Simulation summary

Formula & Space group & Case & Method & Remark & Result \\
\hline
monoclinic tin platinum sulfide SnPt$_3$S$_8$ & C2/m & - & DD-RSH-CAM+SOC & - & calculated smallest direct gap 1.844 eV \\
rhombohedral ScAlPAs & R3m & - & DFT-r2SCAN & - & hole mass (harmonic mean over directions) 0.409 m_e \\
InGaCdO4 & Imma & - & DFT-PBEsol & - & lowest optical phonon at the zone centre (negative if imaginary) 94.26 cm⁻¹; mean lattice thermal conductivity at 300 K 11.39 W/(m K); mean lattice thermal conductivity at 300 K with a single isotope of each element 11.50 W/(m K) \\
tetragonal intermetallic Ta$_2$W$_2$Nb & I4mm & - & DFT-PBEsol & without LO-TO splitting & highest zone-center phonon frequency 228 cm⁻¹ \\
monoclinic Cu$_2$HgIn$_2$Se$_3$S$_2$ & Cm & - & PBEsol+D3 & - & volume 23 Å³ per atom \\
tetragonal Al$_3$P$_2$As & I$\bar{4}$m2 & - & DFT-PBEsol & - & hole mass (harmonic mean over directions) 0.306 m_e; shear modulus (Hill average) 43.55 GPa; Young's modulus (Hill average) 111.0 GPa; elastic constant C11 149.0 GPa; elastic constant C12 34.82 GPa \\
rhombohedral intermetallic Hf$_2$VMo$_2$ & R$\bar{3}$m & +3.6% uniaxial strain parallel to [11$\bar{2}$0] & DFT-r2SCAN & - & lattice constant a 4.622 Å; lattice constant c 13.87 Å; density 11.36 g/cm³; mean distance to the nearest neighbour 2.667 Å; shortest distance from V to its first shell of neighbours 2.760 Å; longest distance from V to its first shell of neighbours 3.202 Å \\
monoclinic Ag$_2$ZnIn$_2$Se$_4$S & Cm & - & HSE12s+SOC & - & mean electron effective mass 0.12 electron masses \\
monoclinic RbAuClF$_2$ & C2/m & - & DFT-r2SCAN & - & formation energy -1.7 eV per atom \\
half-Heusler TiPtGe & - & - & rev-vdW-DF2 & - & volume 18 Å³ per atom \\
tetragonal tungsten molybdenum silicide WMoSi$_2$ & P4mm & - & DFT-PBEsol & - & calculated band gap 0.0 eV \\
hexagonal manganese germanide Mn$_2$Ge & P6$_3$/mmc & (0001) plane strained biaxially by +1%, remaining dimensions unchanged & DFT-HSE06 & doubtful & lowest optical phonon at the zone centre (negative if imaginary) 62.70 cm⁻¹ \\
orthorhombic HfTiCSi & Pmn2$_1$ & - & DFT-HSE06 & - & density of states within about 0.2 eV of the Fermi level 0.269 states/eV per atom \\
orthorhombic HfTi$_2$CuAu$_2$Al$_3$ & Amm2 & - & DFT-r2SCAN & doubtful & electron-phonon coupling constant λ 0.302; electrons' mean free path at 300 K 3.901 nm \\
orthorhombic intermetallic Ti$_6$NbMo$_2$Ni$_3$ & Cmmm & - & r²SCAN+rVV10 & - & density of states within about 0.4 eV of the Fermi level 0.961 states/eV per atom; energy of mixing from Ti2NbNi and Ti2MoNi in the P4/mmm structure 11.25 meV/atom \\
tetragonal palladium silver sulfide Pd$_5$AgS & P4/mmm & - & DFT-PBEsol & - & volume 15 Å³ per atom \\